LiMn2SbO6 in R3 (double counting: following, kelvin: 600) was studied in PBEsol+DMFT at 600 K, paramagnetic, where its paramagnet's gap by DMFT equals 3.0 eV, its paramagnet's largest lasting local moment along one axis by DMFT equals 4.8 μB and its largest instantaneous local moment along one axis by DMFT equals 4.82 μB.